formula; symmetry; system; experimental value; functional; remark; result
ordered W0.5Mo0.5O3; -; 2D sheet, uniaxially strained by +1% along a shortest lattice vector; -; revTPSS; -; direction-averaged hole mass m_h (harmonic mean) 1.186 m0
O6 Pb1 Sr1 Zr2; Pmm2; under biaxial strain of +1.6% in the (010) plane; -; GGA-PBE; doubtful; direction-averaged hole mass m_h (harmonic mean) 1.927 m0
Mg4TiSnO8; P2/m; -; -; GGA-PBEsol; doubtful; direction-averaged hole mass m_h (harmonic mean) 1.192 m0
wadsleyite (Mg2SiO4); Imma; +1% uniaxial strain along [001], other dimensions held; -; GGA-PBEsol; doubtful; direction-averaged hole mass m_h (harmonic mean) 2.268 m0
titanium(IV) oxide; P3_121; -0.5% uniaxial strain parallel to [11-20]; unstrained TiO2 (anatase, I41/amd): hole mass = 0.8 m_e; r²SCAN; doubtful; direction-averaged hole mass m_h (harmonic mean) 1.711 m0
sinoite (disilicon dinitride oxide); -; +1% equibiaxial strain in (001), other strain components zero; -; PBE+D3(BJ); -; direction-averaged hole mass m_h (harmonic mean) 2.086 m0
Al1 Ga1 Mg3 O6; R3m; +1.5% uniaxial strain parallel to [0001]; -; LDA; -; direction-averaged hole mass m_h (harmonic mean) 2.563 m0
Cd1 Ga4 Se8 Zn1; C2; -; -; r²SCAN; -; direction-averaged hole mass m_h (harmonic mean) 0.384 m0
2H-copper scandium oxide; P6_3/mmc; -; -; GGA-PBEsol; doubtful; direction-averaged hole mass m_h (harmonic mean) 1.912 m0
O2 Pb1 Sn1; P4/nmm; -; -; rev-vdW-DF2; -; "direction-averaged hole mass m_h (harmonic mean) 1.784 m0; polycrystalline shear modulus in the Voigt-Reuss-Hill approximation 18.16 GPa; VRH-averaged elastic modulus E 45.94 GPa; elastic tensor component C11 78.41 GPa; elastic tensor component C12 72.26 GPa"
Ruddlesden-Popper Sr2ZrO4; I4/mmm; under biaxial strain of +0.8% in the (001) plane; -; revTPSS; -; "direction-averaged hole mass m_h (harmonic mean) 1.484 m0; E(ε) − E(0) 1.380 meV per atom; average of the two in-plane principal stresses (tension taken as positive) 1.961 GPa"
Al1 N3 Sc2; I-4m2; -; -; r²SCAN; -; direction-averaged hole mass m_h (harmonic mean) 4.656 m0
Ca2 In2 O5; Ima2; under biaxial strain of +1% in the (001) plane; -; GGA-PBE; doubtful; direction-averaged hole mass m_h (harmonic mean) 0.908 m0
ordered AlP0.5As0.5; R3m; -; -; LDA; -; "direction-averaged hole mass m_h (harmonic mean) 0.281 m0; polycrystalline shear modulus in the Voigt-Reuss-Hill approximation 44.16 GPa; VRH-averaged elastic modulus E 112.4 GPa; energy relative to the P3m1 phase -0.93 meV per atom"
YSc2InN4; R3m; -1.2% biaxial strain in the (0001) plane; -; LDA; -; direction-averaged hole mass m_h (harmonic mean) 0.401 m0
cotunnite (plumbous chloride); -; +3.6% equibiaxial strain in (010), other strain components zero; -; GGA-PBE; -; "direction-averaged hole mass m_h (harmonic mean) 2.957 m0; E(ε) − E(0) 7.213 meV per atom; average of the two in-plane principal stresses (tension taken as positive) 0.971 GPa"
CaF2; Pnnm; -; -; r²SCAN; -; direction-averaged hole mass m_h (harmonic mean) 4.647 m0
Br1 Cs2 I1 O6; Cm; -; -; r2SCAN+D4; -; direction-averaged hole mass m_h (harmonic mean) 1.127 m0
Te2Ta2O9; Fdd2; -; -; r²SCAN; doubtful; direction-averaged hole mass m_h (harmonic mean) 1.381 m0
GeSiO4; C2; +0.75% biaxial strain in the (001) plane; -; PBE+D3(BJ); doubtful; direction-averaged hole mass m_h (harmonic mean) 3.323 m0
Al1 As1 Ga4 P4; Imm2; under biaxial strain of -0.8% in the (001) plane; -; GGA-PBEsol; -; "direction-averaged hole mass m_h (harmonic mean) 0.212 m0; E(ε) − E(0) 1.207 meV per atom; average of the two in-plane principal stresses (tension taken as positive) -1.091 GPa"
Al6 As3 P2 Sb1; Cm; -; -; GGA-PBE; -; direction-averaged hole mass m_h (harmonic mean) 0.292 m0
tetrabromostannane; P2_1/c; P = 2 GPa; -; r2SCAN+D3(BJ); -; direction-averaged hole mass m_h (harmonic mean) 0.926 m0
Hf1 Pt1 S4; P2/m; -; -; r2SCAN+rVV10; -; direction-averaged hole mass m_h (harmonic mean) 0.657 m0
Mo2S3Se; -; sheet; -; GGA-PBEsol; -; direction-averaged hole mass m_h (harmonic mean) 0.597 m0
monoclinic InGaO3; -; under biaxial strain of +1.5% in the (001) plane; -; GGA-PBEsol; doubtful; direction-averaged hole mass m_h (harmonic mean) 1.886 m0
ordered In0.5Ga0.5P; Cm; -; -; GGA-PBE; -; direction-averaged hole mass m_h (harmonic mean) 0.178 m0
A-type gadolinium sesquioxide; -; under biaxial strain of +2% in the (0001) plane; -; r²SCAN; -; "direction-averaged hole mass m_h (harmonic mean) 1.019 m0; maximum local spin moment 6.753 μB; E(ε) − E(0) 8.949 meV per atom; average of the two in-plane principal stresses (tension taken as positive) 5.098 GPa"
CaC2-type barium dioxide; -; under +5.4% shear between [001] and [100]; -; LAK; -; "direction-averaged hole mass m_h (harmonic mean) 2.932 m0; E(ε) − E(0) 4.838 meV per atom; shear stress 1.664 GPa"
trigonal diyttrium dioxide sulfide; -; -; -; LDA; -; direction-averaged hole mass m_h (harmonic mean) 0.970 m0
Ga2 Ge4 O11; P-1; in the In2Ge4O11 lattice; -; rev-vdW-DF2; doubtful; direction-averaged hole mass m_h (harmonic mean) 3.563 m0
O6 Sc2 Sr1 Ti1; R32; -; -; GGA-PBEsol; doubtful; direction-averaged hole mass m_h (harmonic mean) 1.567 m0